Simulation summary

Within r2SCAN on HSE06 geometries, the silicon self-interstitial next to antimony on a lattice site in c-silicon (q = 0, S = 1/2, approximate Cs symmetry) is found to have a net spin on all the Sb atoms of 0.40 electrons and a net spin on all the Si atoms of 0.60 electrons.